Simulation summary

Calculations on Mn2Cd2AsPI2 in P3m1, #156 (superlattice with 1/1 periodicity) with DFT (LDA) yield a mean density of states in a window of roughly ±0.4 eV centred on E_F of 0.525 states/eV per atom, a spin polarization P close to the Fermi level of -14.07 % and a max. atomic spin moment m_s of 3.838 Bohr magnetons. Calculations on an ultrathin sheet of Sb2Se2Te (bilayer, parallel stacking, Se over Se) with SevenNet-l3i5+D3(BJ) (machine-learned potential) yield an interlayer binding energy of the bilayer of 0.443 J/m². With DFT-HSE06, we obtain for an ultrathin sheet of Y2Te2Se (180°-twisted bilayer, Te-on-Y stacking) (remark: doubtful) a VBM depth below vacuum of 6.2 eV. With HSE06@PBE, we obtain for an ultrathin sheet of WSe2 (tungsten selenide) (bilayer, parallel stacking, Se over Se) (remark: doubtful: the step to a band edge, which was taken from another method's bands, may not hold here) a VBM depth below vacuum of 5.3 eV. Calculations on In2Ga2Sb3P in P-42m (2 + 2 superlattice) with PET-OMAD-S (machine-learned potential) yield a modulus of rigidity (Hill average) of 22.83 GPa, a Young's modulus (Voigt–Reuss–Hill average) of 59.40 GPa, a Hill-averaged Poisson ratio of 0.301, a Vickers hardness H_V from an empirical formula of 3.447 GPa, an isotropic aggregate V_P of 3.830 km s⁻¹ and a polycrystalline transverse sound velocity of 2.043 km s⁻¹. Calculations on GeSiCSn in P3m1 with r2SCAN+rVV10 (remark: doubtful: it includes the strain energy of another functional's geometry) yield an E_f of 0.4 eV atom⁻¹. With HSE03, we obtain for an ultrathin sheet of InTe (indium telluride) a calculated E_g (direct) of 2.183 eV. With DFT (LDA), we obtain for an ultrathin sheet of NbSe2 (niobium selenide) (bilayer, one layer rotated by 180°, Se at the hollow site) a mean density of states in a window of roughly ±0.2 eV centred on E_F of 0.864 states/eV per atom. With DFT-r2SCAN, we obtain for RuOs in P-6m2 (1 + 1 superlattice) an atomic volume of 14 Å³/atom. With SevenNet-0 (machine-learned potential), we obtain for BaSrHfSnO6 in R-3m (2 + 2 superlattice) a modulus of rigidity (Hill average) of 87.92 GPa, a Young's modulus (Voigt–Reuss–Hill average) of 220.5 GPa, a Hill-averaged Poisson ratio of 0.254, an isotropic aggregate V_P of 6.120 km s⁻¹, a polycrystalline transverse sound velocity of 3.516 km s⁻¹ and a θ_D from elastic constants of 477.5 K. Calculations on Ti4Al2BiSb (titanium aluminum bismuth antimonide) in Pmm2, #25 (superlattice with 2/2 periodicity) with DFT-PBE yield an atomic volume of 18 Å³/atom. With DFT-PBE, we obtain for Mg2Zn2SSe2Te in P-42_1m, #113 (superlattice with 2/2 periodicity) a density ρ of 4.008 g/cm3, an average nearest-neighbor distance of 2.486 Å, an a of 5.903 Å, a unit-cell edge length c of 11.82 Å, a mean Zn–neighbor distance (4 nearest neighbors) of 2.520 Å and a mean Mg–neighbor distance (4 nearest neighbors) of 2.604 Å. With PBE+D3(BJ), we obtain for an ultrathin sheet of ZrTe2 (zirconium telluride) (bilayer, parallel stacking, Te over Zr) a mean density of states in a window of roughly ±0.2 eV centred on E_F of 0.321 states/eV per atom and an interlayer binding energy of the bilayer of 0.439 J/m². Calculations on ordered PdSi0.5Ge0.5 in Pmc2_1, #26 (superlattice with 3/3 periodicity) with DFT-PBEsol yield a density ρ of 8.561 g/cm3, an average nearest-neighbor distance of 2.457 Å, an a of 10.47 Å, a cell length b of 6.166 Å, a unit-cell edge length c of 5.652 Å and a mean Ge–neighbor distance (8 nearest neighbors) of 2.653 Å. Calculations on Co2Ir2NiCu3 intermetallic in P1, #1 (superlattice with 2/2 periodicity) with DFT-PBE yield a density ρ of 12.58 g/cm3, an average nearest-neighbor distance of 2.507 Å, an a of 4.504 Å, a cell length b of 5.209 Å, a unit-cell edge length c of 8.590 Å and a mean Co–neighbor distance (12 nearest neighbors) of 2.571 Å. Calculations on Al3PSb2 in Imm2 with DFT-PBEsol (remark: doubtful) yield a directionally averaged hole effective mass (harmonic mean) of 0.218 m0.